Simulation summary

Task: estimate the rev-vdW-DF2 result for an adlayer of NiCp on Ni/Si-terminated NiSi(111) (1.16 nm² cell) (remark: not checked against measurements).
Answer: mean reaction energy per adsorbate for forming the adlayer from Ni(s), CH4(g) and H2(g), at 0.9 nm⁻² 4.06 eV, mean reaction energy per adsorbate for forming the adlayer from Ni(s), CH4(g) and H2(g), at 1.7 nm⁻² 4.10 eV, mean reaction energy per adsorbate for forming the adlayer from Ni(s), CH4(g) and H2(g), at 2.6 nm⁻² 4.12 eV, mean reaction energy per adsorbate for forming the adlayer from Ni(s), CH4(g) and H2(g), at 3.5 nm⁻² 4.56 eV and mean reaction energy per adsorbate for forming the adlayer from Ni(s), CH4(g) and H2(g), at 4.3 nm⁻² 4.97 eV

Q: What does r²SCAN+rVV10//rev-vdW-DF2 give for an adlayer of SiH on Si-terminated C54-TiSi2(111) (1.36 nm² cell) (remark: not checked against measurements; lies above a mixture of thinner and denser layers in rev-vdW-DF2)?
A: The average formation energy per adsorbate with respect to SiH4 and H2 gases, 4.4 adsorbates/nm² is -0.31 eV.

Task: estimate the rev-vdW-DF2 result for atomic carbon adsorbed as a layer on Si-terminated tetragonal MoSi2(112) (1.24 nm² cell) (remark: not checked against measurements; the surface itself rearranges).
Answer: average formation energy per adsorbate with respect to CH4 and H2 gases, 2.4 adsorbates/nm² 2.26 eV and average formation energy per adsorbate with respect to CH4 and H2 gases, 4.8 adsorbates/nm² 2.30 eV

Q: What does optB88-vdW//rev-vdW-DF2 give for an adlayer of (CH3)3CN on W(110) (1.14 nm² cell) (remark: not checked against measurements; the surface itself rearranges; a forced packing, past saturation)?
A: The coverage-dependent average formation energy per adsorbate, θ = 4.4 nm⁻², relative to CH4, NH3 and H2 in the gas phase is 1.61 eV.

Q: What does RPBE//rev-vdW-DF2 give for CH3C on Ru(0001) (1.02 nm² cell)?
A: The average formation energy per adsorbate with respect to CH4 and H2 gases, 9.8 adsorbates/nm² is 2.15 eV, the average formation energy per adsorbate with respect to CH4 and H2 gases, 10.8 adsorbates/nm² is 2.43 eV and the average formation energy per adsorbate with respect to CH4 and H2 gases, 11.8 adsorbates/nm² is 2.69 eV.

Task: estimate the r²SCAN+rVV10//rev-vdW-DF2 result for CH3O on Mo(111) (1.2 nm² cell) (remark: the surface itself rearranges; a forced packing, past saturation).
Answer: coverage-dependent average formation energy per adsorbate, θ = 14.1 nm⁻², relative to CH4, H2O and H2 in the gas phase 0.77 eV

Task: estimate the RPBE//rev-vdW-DF2 result for RhAl(110) slab with Al/Rh termination and a CN adsorbate layer (1.01 nm² cell) (remark: not checked against measurements; at best metastable in rev-vdW-DF2; lies above a mixture of thinner and denser layers in rev-vdW-DF2; may be far too high, as forms that rebuild the surface were set aside).
Answer: coverage-dependent average formation energy per adsorbate, θ = 12.9 nm⁻², relative to CH4, NH3 and H2 in the gas phase 4.08 eV

Task: estimate the r²SCAN+rVV10//rev-vdW-DF2 result for an adlayer of atomic N on Al-terminated RuAl(100) (1.07 nm² cell) (remark: not checked against measurements).
Answer: E_f per adsorbate at 0.9 nm⁻² (average, referenced to N2(g)) -0.54 eV and E_f per adsorbate at 11.2 nm⁻² (average, referenced to N2(g)) -0.84 eV

Task: estimate the RPBE//rev-vdW-DF2 result for N/CoAl(110) adlayer system with atomic N on the mixed Al/Co termination (0.91 nm² cell) (remark: not checked against measurements; the surface itself rearranges).
Answer: E_f per adsorbate at 11.0 nm⁻² (average, referenced to N2(g)) 0.25 eV and E_f per adsorbate at 13.2 nm⁻² (average, referenced to N2(g)) 0.39 eV

Task: estimate the optB88-vdW//rev-vdW-DF2 result for I/HfN(100) adlayer system with atomic I on the mixed Hf/N termination (1.03 nm² cell) (remark: not checked against measurements; the program warned about an electronic state).
Answer: E_f per adsorbate at 7.8 nm⁻² (average, referenced to I2(g)) -2.11 eV

Q: What does RPBE//rev-vdW-DF2 give for TaSi2(10-12)-Si surface carrying an atomic Br adlayer (1.53 nm² cell) (remark: not checked against measurements; the surface itself rearranges; at best metastable in rev-vdW-DF2; may be far too high, as forms that rebuild the surface were set aside)?
A: The E_f per adsorbate at 11.8 nm⁻² (average, referenced to Br2(g)) is -0.49 eV.

Task: estimate the RPBE//rev-vdW-DF2 result for SiCl/NiSi2(111) adlayer system with Si termination (1.15 nm² cell) (remark: not checked against measurements).
Answer: coverage-dependent average formation energy per adsorbate, θ = 0.9 nm⁻², relative to SiH4, HCl and H2 in the gas phase -0.44 eV, coverage-dependent average formation energy per adsorbate, θ = 3.5 nm⁻², relative to SiH4, HCl and H2 in the gas phase -0.75 eV, coverage-dependent average formation energy per adsorbate, θ = 5.2 nm⁻², relative to SiH4, HCl and H2 in the gas phase -0.72 eV and coverage-dependent average formation energy per adsorbate, θ = 10.4 nm⁻², relative to SiH4, HCl and H2 in the gas phase -0.18 eV